DFT results

[DD-RSH-CAM with spin-orbit coupling] Pb2ScSbO6 [R3]: computed smallest vertical gap relative to the band gap Eg, both from DD-RSH-CAM = 0.00 eV
[phonons at Γ and the response to a field (r²SCAN+rVV10)] gamma-PdCl₂, temperature: 300, bands: hse06, carriers: holes, doping: 19: static relative permittivity supplied to AMSET = 6.3, effective energy of the polar optical phonons = 34 meV